Calculations on BaLaNO (space group R3m) with DFT (PBEsol) yield a mean electron effective mass of 0.76 electron masses. Calculations on sodium tetraiodoaluminate (NaAlI4) (space group I-4, No. 82) with DFT (r2SCAN) (remark: doubtful) yield a mean electron effective mass of 0.47 electron masses. Calculations on Ba2In2O5 (space group P21/c) with DFT (r2SCAN) yield a mean electron effective mass of 0.43 electron masses. With MS2, we obtain for Ba2YAsO6 (space group Fm-3m) a mean electron effective mass of 0.53 electron masses. Calculations on Sr2YAgTe4 (space group P2/m, No. 10) with optB88-vdW yield a mean electron effective mass of 0.39 electron masses. Calculations on SrTaNO2 (space group Ima2, No. 46) with DFT (r2SCAN) yield a mean electron effective mass of 0.48 electron masses. With DFT (PBEsol), we obtain for ordered BeHg0.5Zn0.5S2 (space group P3m1, No. 156) a mean electron effective mass of 0.24 electron masses. With LDA (VWN), we obtain for KAg3Se2 (space group P-3m1, No. 164) a mean electron effective mass of 0.31 electron masses. Calculations on CsSnF2Br (space group Cm, No. 8) with DFT (PBEsol) (remark: doubtful) yield a mean electron effective mass of 0.93 electron masses. With r2SCAN+D3(BJ), we obtain for Rb2SrSnS4 (space group I-42m) a mean electron effective mass of 0.43 electron masses. With LAK, we obtain for Pb2ZnSeTe2 (space group I-4m2) a mean electron effective mass of 0.52 electron masses. With hybrid DFT (HSE06), we obtain for ordered Mg0.5Zn0.5Se0.75Te0.25 (space group R3m, No. 160) a mean electron effective mass of 0.17 electron masses. Calculations on ordered SnS0.375Se0.5Te0.125 (space group R3m, No. 160) with DFT (r2SCAN) (remark: doubtful: the gap is so narrow that the bands may be inverted) yield a mean electron effective mass of 0.14 electron masses. Calculations on Zr2SnPtS8 (space group P3m1, No. 156) with optB88-vdW yield a mean electron effective mass of 0.60 electron masses. Calculations on Sr2CdO2Br2 (space group C2/m) with WC yield a mean electron effective mass of 0.36 electron masses. Calculations on GaAlBSbP2 (space group C2) with DFT (r2SCAN) yield a mean electron effective mass of 0.33 electron masses. Calculations on InBiSb2O6 (space group Pc, No. 7) with PBEsol+D3(BJ) yield a mean electron effective mass of 0.55 electron masses. With DFT (PBEsol), we obtain for ordered Mg0.25Hg0.375Zn0.375S (space group P3m1, No. 156) a mean electron effective mass of 0.11 electron masses. Calculations on K3Ag2AuF6 (space group C2/m) with DFT (r2SCAN) yield a mean electron effective mass of 1.15 electron masses. With r2SCAN+D4, we obtain for BaMg2P2O8 (space group R-3, No. 148) a mean electron effective mass of 0.44 electron masses. With DFT (LDA), we obtain for Ca2CdWO6 (space group R3) a mean electron effective mass of 1.24 electron masses. With HLE17, we obtain for Ca6GeO8 (space group Fm-3m, No. 225) a mean electron effective mass of 0.54 electron masses. Calculations on SrPbN2 (space group I-42d) with DFT (r2SCAN) yield a mean electron effective mass of 0.23 electron masses. With DFT (PBEsol), we obtain for AlAsO4 (space group Fd-3m) a mean electron effective mass of 0.34 electron masses.